DFT results

CuIn2AsTe2 in No. 119 by r2SCAN+rVV10 -> shear modulus μ 24 GPa, modulus of elasticity in tension 62 GPa
Ba2YAg5S6 in C2/m by r2SCAN+rVV10 -> shear modulus μ 24 GPa, modulus of elasticity in tension 65 GPa
orthorhombic strontium tin oxide in No. 62 by PBEsol -> shear modulus μ 79 GPa, modulus of elasticity in tension 201 GPa
Ca4GaSn3 in No. 25 by PBEsol -> shear modulus μ 27 GPa, modulus of elasticity in tension 66 GPa
ZrGe2O6 in No. 162 by LDA -> shear modulus μ 124 GPa, modulus of elasticity in tension 317 GPa
double perovskite LiLa2MoO6 by r2SCAN+U -> shear modulus μ 52 GPa, modulus of elasticity in tension 133 GPa
Sr7Al12HfO24Se2 in No. 8 by r2SCAN -> shear modulus μ 35 GPa, modulus of elasticity in tension 91 GPa
Hf2Ag in No. 139 by r2SCAN -> shear modulus μ 58 GPa, modulus of elasticity in tension 150 GPa
SmRh4Sn6 in No. 121 by r2SCAN -> shear modulus μ 54 GPa, modulus of elasticity in tension 142 GPa
Cu3MnTe4 in P-43m by r2SCAN -> shear modulus μ 15 GPa, modulus of elasticity in tension 39 GPa
Ba9Sn3O2 in No. 164 by r2SCAN -> shear modulus μ 20 GPa, modulus of elasticity in tension 49 GPa
Ca3Ti2O7 in No. 36 by r2SCAN+rVV10 -> shear modulus μ 81 GPa, modulus of elasticity in tension 209 GPa
PbSn(BO3)2 in No. 148 by r2SCAN+rVV10 -> shear modulus μ 51 GPa, modulus of elasticity in tension 135 GPa
BeIn2Te4 in I-4 by r2SCAN+rVV10 -> shear modulus μ 20 GPa, modulus of elasticity in tension 50 GPa
La3YCu28O48 in Fm-3 by r2SCAN+U -> shear modulus μ 97 GPa, modulus of elasticity in tension 251 GPa
TaW7 in No. 229 by r2SCAN+rVV10 -> shear modulus μ 151 GPa, modulus of elasticity in tension 389 GPa